formula; symmetry; case; theory; remark; result
SiO2 on Si(001) (model 2); -; "O atom (bonded to 2 Si at 1.59 to 1.62 Å with an angle of 144°; 1.7 Å from the defect's centre; 0.2 Å into the amorphous SiO2 from the interface) at a regular Si-Si bond with added Cl (charge -1; 1.1 Å into the Si from the interface) in a stack"; HSE06 ΔSCF; "atoms' shifts narrowly missed their lab check; one small model of the interface; the passivant doesn't stay bonded at the defect"; core-level O 1s binding-energy shift (relative to the same atom without the defect) -0.44 eV
HfZrO4; Pc; C on O's site next to C on O's site, polar orthorhombic phase, Hf and Zr in alternate (001) planes, charge -2, on the O site with 2 Hf at 2.12 to 2.24 Å and 2 Zr at 2.15 to 2.26 Å and the O site with 2 Zr at 2.03 to 2.16 Å and 1 Hf at 2.13 Å; r²SCAN; -; "Bader charge of O (one atom 3.0 Å from the defect's centre) -1.32 e; Bader charge of O (one atom 3.1 Å from the defect's centre) -1.32 e; Bader charge of O (mean over 2 atoms 3.2 Å from the defect's centre) -1.33 e; Bader charge of O (one atom 3.3 Å from the defect's centre) -1.33 e; Bader charge of Hf (one atom 3.5 Å from the defect's centre) 2.61 e; Bader charge of O (one atom 3.5 Å from the defect's centre) -1.32 e"